First-principles data

compound & space group & theory & result \\
\hline
Na$_{2}$In$_{2}$IrO$_{6}$ & C2/m & DFT (r2SCAN) & magnetic moment on the iridium atom 0.50 μ_B \\
Ca$_{3}$MgIn$_{2}$ & P4/mmm & DFT (r2SCAN) & atomic volume 29.2 Å³/atom \\
YPt$_{4}$Zn$_{2}$Al & R-3m & DFT (r2SCAN) & interband ε$_{2}$ at 3 eV 8.6; interband ε$_{2}$ at 5 eV 6.2 \\
CrNiAl2 & P4/mmm & DFT (r2SCAN) & orbital-resolved DOS at E$_{F}$ for Cr 3d (eV⁻¹ per Cr atom) 0.77; orbital-resolved DOS at E$_{F}$ for Ni 3d (eV⁻¹ per Ni atom) 0.42; orbital-resolved DOS at E$_{F}$ for Al 3p (eV⁻¹ per Al atom) 0.16 \\
CuCd$_{2}$GaS$_{4}$ & Cm & DFT (r2SCAN) & average net Bader charge per Cu atom 0.55 e; average net Bader charge per Cd atom 0.91 e; average net Bader charge per Ga atom 1.29 e; average net Bader charge per S atom -0.91 e \\
ZnZr$_{4}$N$_{2}$S & P-6m2 & DFT (r2SCAN) & compression modulus 156 GPa \\
Y$_{2}$AuZn & P4/mmm & DFT (r2SCAN) & D(E$_{F}$) with spin-orbit interaction 0.57 per eV per atom \\
GeH3SBr3 & Pc & r2SCAN+rVV10 & calculated direct gap E$_{g}$^dir 1.53 eV \\
CeGe2O6 & C2/c & DFT (r2SCAN) & energy separation between the two highest valence bands 0.02 eV \\
SrMg$_{11}$Zn & C2/m & DFT (r2SCAN) & Zn NQCC (absolute value) 3.52 MHz; highest pure quadrupole resonance frequency of zinc 1.03 MHz \\
Y$_{3}$GeO$_{5}$(OH)$_{3}$ & P2$_{1}$/m & hybrid DFT (HSE06) & calculated energy gap 6.10 eV \\
LiAcNH & P4/nmm & DFT (r2SCAN) & mean Bader atomic volume of lithium 3.4 Å^3; mean Bader atomic volume of actinium 23.6 Å^3; mean Bader atomic volume of nitrogen 17.7 Å^3; mean Bader atomic volume of hydrogen 12.9 Å^3 \\
C$_{14}$H$_{15}$N$_{3}$ & P-1 & r2SCAN+rVV10 & C 2p electron count per atom (filled states) 2.8; DOS-weighted average of E − E$_{VBM}$ over occupied C 2p states -5.63 eV; H 1s electron count per atom (filled states) 0.7; DOS-weighted average of E − E$_{VBM}$ over occupied H 1s states -5.98 eV; N 2p electron count per atom (filled states) 3.5; DOS-weighted average of E − E$_{VBM}$ over occupied N 2p states -4.59 eV \\
Fe$_{2}$Co$_{4}$Ga$_{2}$C & I4/mmm & DFT (r2SCAN) & atomic volume 11.0 Å³/atom \\
Cs$_{2}$TcI$_{5}$Br & I4mm & r2SCAN+rVV10 & Br 4p electron count per atom (filled states) 5.4; DOS-weighted average of E − E$_{VBM}$ over occupied Br 4p states -2.21 eV \\
ordered In$_{0.5}$Al$_{0.5}$O & R-3m & DFT (r2SCAN) & mean Bader atomic volume of indium 18.0 Å^3; mean Bader atomic volume of aluminum 3.3 Å^3; mean Bader atomic volume of oxygen 12.8 Å^3 \\